interstitial O near the interface of amorphous ZrO2 on amorphous Al2O3, 5.3 Å into the amorphous ZrO2 from interface 1, bonded to 1 O + 2 Zr at charge +2, bonded to 3 Zr at charge -2 | HSE06 hybrid DFT (remark: one site in one model; shallow levels aren't counted; the defect moves or rebonds away from this site; its depth differs with its charge) | energetically favored charge state with the Fermi level at the top of the valence band of amorphous ZrO2: 2 e | q at E_F = E_CBM of amorphous ZrO2: -2 e